{"formula": "Co in place of Ti at the coincidence-lattice heterointerface of C54 TiSi₂(001) and Si-terminated 3C-SiC(111)", "case": "ground-state site, one solute per 0.59 nm², 3:7 surface-cell ratio, relative rotation 10.7°, SiC under 1.6% and 1% strain, lattice constants a < b < c", "xc": "r²SCAN", "remark": "an idealized interface, with no sites tried inside the SiC", "shortest Co-Si distance from the solute [Å]": 2.25, "shortest Co-Ti distance from the solute [Å]": 2.91, "Bader charge of the Co solute [e]": -0.53, "Hirshfeld magnetic moment of the Co solute [μB]": 0.00, "Voronoi volume of the Co solute [Å³]": 13.0}
{"formula": "4H-carborundum", "sg": "P6₃mc", "case": "Cl(C)–Fᵢ center, h configuration on the C sublattice, M(q = +1) = 1 μ_B, M(q = 0) = 0 μ_B", "xc": "DD-r2SCAN", "remark": "other motions may carry the capture; such barriers missed their lab check, and real ones can be far lower", "Marcus capture barrier (electron capture at charge +1) [eV]": 0.10}